Computed values

formula & symmetry & method & median of the energy distribution of optical transitions [eV] \\
\hline
Cd3 Pb2 Se6 Sn1 & P3m1 & LAK & 3.175 \\